Computed values

DFT-r2SCAN predicts that CoNi3Cu2 (P-3m1) has a DOS within ~0.4 eV of E_F of 0.873 states/eV per atom, a spin polarization around the Fermi energy of -64.61 %, a Hill shear modulus of 83.57 GPa, a Young's modulus (Voigt–Reuss–Hill average) of 219.5 GPa, an elastic tensor component C11 of 342.9 GPa and an elastic tensor component C12 of 143.6 GPa.

DFT-HSE06 gives MoPdS4 (P21/c) (on the lattice of MoPdSe4) a DOS within ~0.4 eV of E_F of 0.414 states/eV per atom.

DFT-PBEsol predicts that TaNb2Mo8 (C2/m) has a DOS within ~0.4 eV of E_F of 0.524 states/eV per atom, a Hill shear modulus of 110.8 GPa, a Young's modulus (Voigt–Reuss–Hill average) of 290.4 GPa, a ν (Hill average) of 0.311, a longitudinal sound velocity v_l (polycrystalline) of 6.115 km s⁻¹ and a v_t (polycrystal) of 3.203 km s⁻¹.

DFT-PBEsol gives NbSi2C3 (P3m1) (under 3 GPa pressure) a DOS within ~0.4 eV of E_F of 0.233 states/eV per atom.

DFT-PBEsol predicts that Fe8InGaAl6 (Fmmm) (spins ferromagnetic) has a DOS within ~0.4 eV of E_F of 1.132 states/eV per atom, a spin polarization around the Fermi energy of -60.04 % and a max. atomic spin moment m_s of 0.808 Bohr magnetons.

DFT-PBEsol gives Ti6Nb3FeRu2 (Cmmm) a DOS within ~0.4 eV of E_F of 0.866 states/eV per atom.

DFT-PBEsol gives Sc6GeTe3Se2 (C2/m) (cell parameters taken from Y6GeTe3Se2) a DOS within ~0.4 eV of E_F of 0.628 states/eV per atom, a Hill shear modulus of 28.87 GPa, a Young's modulus (Voigt–Reuss–Hill average) of 68.16 GPa, a ν (Hill average) of 0.181, a longitudinal sound velocity v_l (polycrystalline) of 3.959 km s⁻¹ and a v_t (polycrystal) of 2.472 km s⁻¹.

DFT-r2SCAN gives Mg2Cu3Si-type Mn2Co3Ge a DOS within ~0.4 eV of E_F of 0.575 states/eV per atom, a spin polarization around the Fermi energy of -45.22 % and a max. atomic spin moment m_s of 3.900 Bohr magnetons.

DFT (LDA) gives WHfS2Te2 (P-3m1) (-1% biaxial strain in the (0001) plane) a DOS within ~0.4 eV of E_F of 0.439 states/eV per atom.

MS2 gives Nb6C5As (P-31m) a DOS within ~0.4 eV of E_F of 0.467 states/eV per atom.

HSEsol predicts that Ga2B4N3P3 (P3m1) has a DOS within ~0.4 eV of E_F of 0.089 states/eV per atom.

DFT (LDA) predicts that W2VO6 (P42/mnm) has a DOS within ~0.4 eV of E_F of 0.485 states/eV per atom, a spin polarization around the Fermi energy of 32.18 % and a max. atomic spin moment m_s of 1.427 Bohr magnetons.

DFT-PBEsol predicts that FePtF6 (P-31c) (FM spin arrangement) has a DOS within ~0.4 eV of E_F of 0.409 states/eV per atom, a spin polarization around the Fermi energy of -95.67 % and a max. atomic spin moment m_s of 3.693 Bohr magnetons.

DFT-r2SCAN gives PdPt3Ge8 (Pm-3m) a DOS within ~0.4 eV of E_F of 0.442 states/eV per atom.

SCAN+rVV10 gives LaPt12B6 (R-3m) a DOS within ~0.4 eV of E_F of 0.368 states/eV per atom.

HSE06+D3(BJ) predicts that Hf3ZrSe3Te5 (P3m1) has a DOS within ~0.4 eV of E_F of 0.152 states/eV per atom.

TM predicts that TiNi5 (P63/mmc) has a DOS within ~0.4 eV of E_F of 1.261 states/eV per atom.

DFT-r2SCAN predicts that Y3Co4As4 (Immm) has a DOS within ~0.4 eV of E_F of 0.644 states/eV per atom.

DFT (LDA) gives Ti3VN2 (Imma) a DOS within ~0.4 eV of E_F of 0.590 states/eV per atom.

DFT-PBEsol predicts that Fe (Fm-3m) (spins up-up-down-down) has a DOS within ~0.4 eV of E_F of 1.353 states/eV per atom, a max. atomic spin moment m_s of 1.238 Bohr magnetons and an energy relative to the FM-initialized state of -25.33 meV per Fe atom. Measurements on Fe (γ (fcc), Fm-3m) find an ordered moment of 0.7 μB (for Fe, approximate, metastable γ-Fe at low temperature).

DFT-PBEsol predicts that Ag5BiO5 (C2/m) ((001) plane strained biaxially by +0.8%) has a DOS within ~0.4 eV of E_F of 0.346 states/eV per atom, an energy relative to the unstrained structure of 0.541 meV per atom and an average in-plane stress (σ_xx + σ_yy)/2 (tensile > 0) of 0.823 GPa.

optB88-vdW gives Cr5B3 (I4/mcm) (at 12 GPa) a DOS within ~0.4 eV of E_F of 0.762 states/eV per atom.

DFT-HSE06 gives Pt2NiAgCo8 (P2/m) (+2% uniaxial strain along [010]) a DOS within ~0.4 eV of E_F of 0.248 states/eV per atom, a spin polarization around the Fermi energy of -32.09 % and a max. atomic spin moment m_s of 2.224 Bohr magnetons.

rev-vdW-DF2 predicts that TiMo3Se2Te6 (P3m1) ((0001) plane strained biaxially by -1%) has a DOS within ~0.4 eV of E_F of 0.367 states/eV per atom, an energy relative to the unstrained structure of 2.343 meV per atom and an average in-plane stress (σ_xx + σ_yy)/2 (tensile > 0) of -1.448 GPa.